Calculated properties

When an As vacancy near the interface of Al2O3 on cation-terminated In0.5Ga0.5As(001) (7.9 Å into the In0.5Ga0.5As from interface 2, the lower cation-terminated (001) face of In0.5Ga0.5As against Al2O3, at a site bonded to 2 Ga + 2 In) is calculated with HSE06 (remark: one site in one model; one charge is only metastable; includes a wider rearrangement of the stack; this method missed its lab check; includes rebonding), the vertical level above valence band of In0.5Ga0.5As (charge -2 to -1) is 0.62 eV, the relaxation energy after the vertical transition (charge -2 to -1) is 0.50 eV and the mass-weighted displacement ΔQ between the charge states (-1/-2) is 9.8 amu^½ Å.